{"formula": "orthorhombic As₄K₂NiTa₂", "sg": "C222", "xc": "r²SCAN+rVV10", "formation energy [eV per atom]": -0.51}